DFT results

Within optB86b-vdW, the palladium indium antimonide Pd6InSb (space group I4/mmm, tetragonal) (remark: doubtful: it includes the strain energy of another functional's geometry) is found to have a ΔHf of -0.29 eV/atom. Ba2Pd6AlSb (space group R-3m) was studied in vdW-DF3-opt2 (remark: doubtful: it includes the strain energy of another functional's geometry), where its ΔHf equals -0.61 eV/atom. Within r2SCAN meta-GGA, N4O2ScTa2Y (space group Cm, monoclinic) (remark: doubtful: it includes the strain energy of another functional's geometry) is found to have a ΔHf of -2.12 eV/atom. Within DFT (PBEsol), intermetallic PtNi3Al6 (space group P3m1, trigonal) is found to have a ΔHf of -0.71 eV/atom. Within r2SCAN meta-GGA, Ga2Al2AsSb3 (space group Cm) is found to have a ΔHf of -0.30 eV/atom. Within MACE-MPA-0 (machine-learned potential), intermetallic Fe2PtCo4Ni2 (space group C2/m, monoclinic) is found to have a ΔHf of -0.03 eV/atom. Within DFT (PBEsol), the zirconium iridium arsenide ZrIrAs (space group P-62m, hexagonal) is found to have a ΔHf of -0.89 eV/atom. Within TM, intermetallic ScIrAl2 (space group Cmcm, orthorhombic) (remark: doubtful: it includes the strain energy of another functional's geometry) is found to have a ΔHf of -0.76 eV/atom. Within AM05, intermetallic Sr2Ag2Ga (space group C2/c, monoclinic) (remark: doubtful: it includes the strain energy of another functional's geometry) is found to have a ΔHf of -0.34 eV/atom. PS2Y3 (space group P-3m1, trigonal) was studied in PET-OMat-S (machine-learned potential), where its ΔHf equals -1.95 eV/atom. LaRh2Si2N (space group I4/mmm) was studied in SOGGA (remark: doubtful: it includes the strain energy of another functional's geometry), where its ΔHf equals -1.22 eV/atom. P5Sb (space group P21/m, monoclinic) was studied in DFT (PBEsol), where its ΔHf equals 0.07 eV/atom. the zirconium tantalum silicide ZrTa2Si2 (space group P4/mbm, tetragonal) was studied in r2SCAN meta-GGA, where its ΔHf equals -0.68 eV/atom. Within rev-vdW-DF2, BiS2Sb3Te4 (space group Pm, monoclinic) is found to have a ΔHf of -0.21 eV/atom. As2Be2GeP2Si (space group P1, triclinic) was studied in vdW-DF-cx (remark: doubtful: it includes the strain energy of another functional's geometry), where its ΔHf equals -0.26 eV/atom. Within DFT (PBEsol), intermetallic Y2InSn2 (space group P4/mbm, tetragonal) is found to have a ΔHf of -0.65 eV/atom.